| compound | space group | case | method | mean radial displacement of the defect's first coordination shell (positive outward) [angstrom] | largest host-atom relaxation distance [angstrom] |
|---|---|---|---|---|---|
| Cd2 S1 Se2 Zn1 | No. 6 | neutral cadmium vacancy (site 1 of 4), periodic cell with 48 atoms | DFT-r2SCAN | -0.163 | 0.285 |
| RbTl2InBr4 | P2/m | neutral Tl vacancy (site 2 of 2), 32-atom cell | DFT-PBEsol | 0.037 | 0.258 |
| ordered In₀.₈Ga₀.₂P | No. 82 | neutral indium vacancy, periodic cell with 30 atoms | DFT-r2SCAN | -0.057 | 0.317 |
| Al1 B3 P4 | No. 160 | neutral boron vacancy (site 1 of 3), periodic cell with 32 atoms | DFT-r2SCAN | 0.026 | 0.068 |
| Cd2 Hg2 Te7 Zn3 | No. 8 | neutral cadmium on the mercury site (site 2 of 2), periodic cell with 42 atoms | DFT-r2SCAN | -0.007 | 0.011 |
| ordered In₀.₆₂₅Ga₀.₃₇₅As₀.₃₇₅Sb₀.₆₂₅ | No. 8 | neutral arsenic vacancy (site 3 of 3), periodic cell with 32 atoms | DFT-r2SCAN | -0.568 | 2.627 |
| Ag1 P1 S4 | No. 2 | neutral silver vacancy (site 2 of 2), periodic cell with 36 atoms | r2SCAN+D3(BJ) | -0.214 | 1.100 |
| Ti4VPd3 | P4/mmm | neutral Ti vacancy (next to 8 Pd and 4 Ti), 32-atom cell | DFT-PBEsol | -0.064 | 0.139 |
| B3 Li1 N6 Sr4 | No. 229 | neutral nitrogen vacancy, periodic cell with 28 atoms | DFT-r2SCAN | 0.011 | 0.294 |
| Hf1 N3 Zr5 | No. 65 | neutral hafnium vacancy, periodic cell with 36 atoms | DFT-r2SCAN | 0.059 | 0.111 |
| Al1 C2 Ta2 Zr1 | No. 194 | neutral carbon vacancy, periodic cell with 48 atoms | DFT-r2SCAN | 0.047 | 0.054 |
| Ge4 Ta3 Ti3 | No. 5 | neutral germanium on the tantalum site (6-fold site), periodic cell with 30 atoms | DFT-r2SCAN | 0.049 | 0.147 |
| Ag1 Al2 Te4 | No. 111 | neutral silver vacancy, periodic cell with 28 atoms | DFT-r2SCAN | -0.431 | 0.842 |
| F6 Os1 Rb2 | No. 225 | neutral fluorine vacancy, periodic cell with 36 atoms | DFT-r2SCAN | -0.213 | 0.213 |
| TiI2O7 | Cmc21 | neutral O vacancy (site 4 of 4), 40-atom cell | DFT-r2SCAN | 0.235 | 0.715 |
| Au1 Mn2 S4 | No. 227 | neutral gold on the sulfur site, periodic cell with 28 atoms | DFT-PBEsol | 0.217 | 0.481 |
| Hf1 Pt1 Te6 Zr1 | No. 156 | neutral zirconium vacancy, periodic cell with 36 atoms | r2SCAN+D3(BJ) | -0.051 | 0.273 |
| Ti5As3 | P63/mcm | neutral Ti vacancy (5-fold site), 32-atom cell | DFT-r2SCAN | -0.058 | 0.155 |
| Ir9 Pd1 W2 | No. 123 | neutral iridium on the tungsten site, periodic cell with 48 atoms | DFT-r2SCAN | 0.008 | 0.025 |
| Nb1 Rh3 Ti2 | No. 123 | neutral niobium vacancy, periodic cell with 24 atoms | DFT-r2SCAN | -0.078 | 0.341 |
| GeSi3C3Sn | P3m1 | neutral C vacancy (site 2 of 6), 48-atom cell | DFT-r2SCAN | -0.212 | 1.037 |
| Hf3 Sc1 Zr2 | No. 189 | neutral zirconium on the scandium site, periodic cell with 48 atoms | DFT-r2SCAN | -0.002 | 0.005 |
| HfCo2Al | Fm-3m | neutral Hf vacancy, 32-atom cell | DFT-r2SCAN | -0.091 | 0.091 |
| ordered In₀.₅Al₀.₅As₀.₅Sb₀.₅ | No. 115 | neutral arsenic vacancy, periodic cell with 32 atoms | DFT-r2SCAN | -0.333 | 0.802 |